First-principles data

HSE06 hybrid DFT predicts that a substitutional sulfur dopant (S_Si) in silicon (q = +1, spin S = 1/2) (remark: from a small supercell, whose images affect the defect strongly) has a minimum principal value of the onsite force-constant tensor Φii of the sulfur atom of 4.9 eV/Å², a S self-force constant in the principal direction of intermediate stiffness of 4.9 eV/Å² and an on-site spring constant k_max of sulfur in the direction of greatest stiffness of 7.2 eV/Å².

HSE06 hybrid DFT predicts that sulfur at the carbon position (S_C) in 4H-silicon carbide (4H, C(h) site, q = +2) has a minimum principal value of the onsite force-constant tensor Φii of the sulfur atom of 20.0 eV/Å², a S self-force constant in the principal direction of intermediate stiffness of 20.3 eV/Å² and an on-site spring constant k_max of sulfur in the direction of greatest stiffness of 20.3 eV/Å².